DFT results

1. reaction N2H4* → 2 NH2* on Ru(0001) precovered with 0.6 cymene per nm², 1.59 nm² cell, cymene: p-cymene: optB88-vdW//rev-vdW-DF2 (remark: the same calculation in rev-vdW-DF2 missed its lab check on clean surfaces' barriers; the clean surface's cell may differ in width) change in transition-state energy from the clean surface, with both energies relative to the gas 0.24 eV
2. OH- and NH-terminated β-Si3N4(0001) (6.0 OH/nm², 6.0 NH/nm²), reaction Hacac → acac* + H* (by O-H scission, opening one of the surface's Si-N bonds; Hacac = acetylacetone (enol)), cell footprint 1.50 nm², gas pressure set to 10 Pa: transition-state theory on optB88-vdW//r²SCAN+rVV10 (remark: r2SCAN+rVV10 missed its lab check on sticking probabilities; the product can fall back, so it assumes a further step that takes 1 s; the slab has a lower form; with estimated vibrations) log10(net TOF / s⁻¹) at 150 °C, without competing reactions -22.9, log10(net TOF / s⁻¹) at 250 °C, without competing reactions -21.3, log10(net TOF / s⁻¹) at 350 °C, without competing reactions -20.2, log10(net TOF / s⁻¹) at 450 °C, without competing reactions -19.4